DFT results

Sc$_{3}$HgO [Pm-3m, no. 221] was studied in r2SCAN, where its DOS(E$_{F}$) (with SOC) equals 0.44 per eV per atom.